First-principles data

| Compound | Space group | Theory | Formation energy [eV atom⁻¹] |
|---|---|---|---|
| cubic GdCu5 | - | DFT-r2SCAN | -0.14 |
| Ti2NbSi6 | C222 | DFT-r2SCAN | -0.53 |